DFT results

Calculations on a single Cu adatom at a B-type step on Cu(111) with W in every other edge site with transition-state theory on PBEsol (remark: the same calculation in r2SCAN+rVV10 missed its lab check on barriers; the added element's arrangement is assumed; only a scale, as the barrier is under 3 kT) yield a hop frequency per pathway on the terrace at 25 °C of 3.1e+11 s⁻¹, a hop frequency per pathway on the terrace at 100 °C of 4.4e+11 s⁻¹, a hop frequency per pathway on the terrace at 250 °C of 6.8e+11 s⁻¹ and a hop frequency per pathway on the terrace at 400 °C of 8.6e+11 s⁻¹.
With transition-state theory on r2SCAN+rVV10 with PBEsol's prefactor, we obtain for the W monomer at an A step (square microfacet) on Ru(0001) (remark: this method missed its lab check on barriers; the adatom is metastable, as it's lower once it enters or rearranges the surface; the slab's magnetism may be an artefact) a hop frequency per pathway on the terrace at 25 °C of 58 s⁻¹, a hop frequency per pathway on the terrace at 100 °C of 7900 s⁻¹, a hop frequency per pathway on the terrace at 250 °C of 2.1e+06 s⁻¹ and a hop frequency per pathway on the terrace at 400 °C of 4.7e+07 s⁻¹.
With transition-state theory on RPBE with r2SCAN+rVV10's prefactor, we obtain for a single Ir adatom at a B step (with a triangular microfacet), with Mg in every second site of its edge, of Ir(111) (remark: the same calculation in r2SCAN+rVV10 missed its lab check on barriers; the adatom is metastable, as it's lower once it enters or rearranges the surface; the added element's arrangement is assumed) a hop frequency per pathway on the terrace at 25 °C of 91000 s⁻¹, a hop frequency per pathway on the terrace at 100 °C of 2.8e+06 s⁻¹, a hop frequency per pathway on the terrace at 250 °C of 1.4e+08 s⁻¹ and a hop frequency per pathway on the terrace at 400 °C of 1.2e+09 s⁻¹.
Calculations on a single Ru adatom at a close-packed step of Rh(100) with transition-state theory on r2SCAN+rVV10 with PBEsol's prefactor (remark: this method missed its lab check on barriers; the program warned about an electronic state; functionals disagree on its spin; the slab's magnetism may be an artefact) yield a hop frequency per pathway on the terrace at 25 °C of 3.2e-06 s⁻¹, a hop frequency per pathway on the terrace at 100 °C of 0.013 s⁻¹, a hop frequency per pathway on the terrace at 250 °C of 170 s⁻¹ and a hop frequency per pathway on the terrace at 400 °C of 32000 s⁻¹.
With transition-state theory on PBEsol with r2SCAN+rVV10's prefactor, we obtain for a single Al adatom at a B step (with a triangular microfacet), with Si in every second site of its edge, of Al(111) (remark: the same calculation in r2SCAN+rVV10 missed its lab check on barriers; the added element's arrangement is assumed) a hop frequency per pathway on the terrace at 25 °C of 7.4e+10 s⁻¹ and a hop frequency per pathway on the terrace at 100 °C of 1.7e+11 s⁻¹.
With transition-state theory on PBEsol with r2SCAN+rVV10's prefactor, we obtain for a single Ag adatom at a close-packed step of Ag(100) (remark: the same calculation in r2SCAN+rVV10 missed its lab check on barriers) a hop frequency per pathway on the terrace at 25 °C of 1900 s⁻¹, a hop frequency per pathway on the terrace at 100 °C of 130000 s⁻¹, a hop frequency per pathway on the terrace at 250 °C of 1.6e+07 s⁻¹ and a hop frequency per pathway on the terrace at 400 °C of 2.3e+08 s⁻¹.
Calculations on a single Mo adatom at an In-substituted close-packed step of Mo(110), with every second edge atom replaced by In with transition-state theory on RPBE with r2SCAN+rVV10's prefactor (remark: the same calculation in r2SCAN+rVV10 missed its lab check on barriers; the adatom is metastable, as it's lower once it enters or rearranges the surface; the added element's arrangement is assumed) yield a hop frequency per pathway on the terrace at 25 °C of 570 s⁻¹, a hop frequency per pathway on the terrace at 100 °C of 46000 s⁻¹, a hop frequency per pathway on the terrace at 250 °C of 7e+06 s⁻¹ and a hop frequency per pathway on the terrace at 400 °C of 1.1e+08 s⁻¹.
Calculations on a single Au adatom at an A step (with a square microfacet) of Co(0001) with transition-state theory on r2SCAN+rVV10 with RPBE's prefactor (remark: this method missed its lab check on barriers) yield a hop frequency per pathway on the terrace at 25 °C of 1.5e+10 s⁻¹ and a hop frequency per pathway on the terrace at 100 °C of 3.4e+10 s⁻¹.
With transition-state theory on r2SCAN+rVV10, we obtain for a single W adatom at a close-packed step of W(110) (remark: this method missed its lab check on barriers; the slab's magnetism may be an artefact) a hop frequency per pathway on the terrace at 25 °C of 3.6e-05 s⁻¹, a hop frequency per pathway on the terrace at 100 °C of 0.080 s⁻¹, a hop frequency per pathway on the terrace at 250 °C of 520 s⁻¹ and a hop frequency per pathway on the terrace at 400 °C of 67000 s⁻¹.
With transition-state theory on r2SCAN+rVV10 with PBEsol's prefactor, we obtain for the Cu monomer at an A step (square microfacet) on Pt(111) (remark: this method missed its lab check on barriers; the slab's magnetism may be an artefact) a hop frequency per pathway on the terrace at 25 °C of 1e+09 s⁻¹, a hop frequency per pathway on the terrace at 100 °C of 4.9e+09 s⁻¹, a hop frequency per pathway on the terrace at 250 °C of 2.9e+10 s⁻¹ and a hop frequency per pathway on the terrace at 400 °C of 7.8e+10 s⁻¹.
Calculations on Ni/Ni(111), single adatom at an A-type step with transition-state theory on RPBE (remark: the same calculation in r2SCAN+rVV10 missed its lab check on barriers; only a scale, as the barrier is under 3 kT) yield a hop frequency per pathway on the terrace at 100 °C of 1.2e+11 s⁻¹, a hop frequency per pathway on the terrace at 250 °C of 2.7e+11 s⁻¹ and a hop frequency per pathway on the terrace at 400 °C of 4.4e+11 s⁻¹.